compound, symmetry, method, result
La3MgIr2, Ibam, r²SCAN, number of electrons in occupied 5d states per La atom 2.2; La 5d-band center vs. E_F (occupied states) -2.25 eV; number of electrons in occupied 4f states per La atom 0.2; La 4f-band center vs. E_F (occupied states) -2.29 eV; number of electrons in occupied 5d states per Ir atom 8.1; Ir 5d-band center vs. E_F (occupied states) -2.60 eV
Sr3YSn12, P4/mmm, r²SCAN, number of electrons in occupied 4d states per Y atom 2.2; Y 4d-band center vs. E_F (occupied states) -2.81 eV; number of electrons in occupied 5s states per Sn atom 1.6; Sn 5s-band center vs. E_F (occupied states) -6.96 eV; number of electrons in occupied 5p states per Sn atom 2.6; Sn 5p-band center vs. E_F (occupied states) -2.74 eV
FeCoGaAl, I-4m2, r²SCAN, number of electrons in occupied 4p states per Ga atom 2.5; Ga 4p-band center vs. E_F (occupied states) -4.49 eV; number of electrons in occupied 3p states per Al atom 2.3; Al 3p-band center vs. E_F (occupied states) -4.59 eV
Pd2Pt3Sn2, C2/m, r²SCAN, number of electrons in occupied 4d states per Pd atom 9.3; Pd 4d-band center vs. E_F (occupied states) -3.07 eV; number of electrons in occupied 5d states per Pt atom 9.1; Pt 5d-band center vs. E_F (occupied states) -3.14 eV; number of electrons in occupied 5s states per Sn atom 1.4; Sn 5s-band center vs. E_F (occupied states) -8.17 eV
YTaIr2Al, I-4m2, r²SCAN, number of electrons in occupied 3p states per Al atom 2.3; Al 3p-band center vs. E_F (occupied states) -3.60 eV
Ti2PtAgAl2, P-6m2, r²SCAN, number of electrons in occupied 3d states per Ti atom 2.9; Ti 3d-band center vs. E_F (occupied states) -1.78 eV; number of electrons in occupied 5d states per Pt atom 8.9; Pt 5d-band center vs. E_F (occupied states) -4.20 eV; number of electrons in occupied 4d states per Ag atom 9.7; Ag 4d-band center vs. E_F (occupied states) -5.98 eV
NiZn, C2/m, r²SCAN, number of electrons in occupied 3d states per Ni atom 9.0; Ni 3d-band center vs. E_F (occupied states) -1.68 eV; number of electrons in occupied 3d states per Zn atom 10; Zn 3d-band center vs. E_F (occupied states) -7.48 eV
CaPtSb, P-6m2, r²SCAN, number of electrons in occupied 5d states per Pt atom 9.3; Pt 5d-band center vs. E_F (occupied states) -3.09 eV; number of electrons in occupied 5s states per Sb atom 1.7; Sb 5s-band center vs. E_F (occupied states) -9.86 eV; number of electrons in occupied 5p states per Sb atom 4.0; Sb 5p-band center vs. E_F (occupied states) -3.14 eV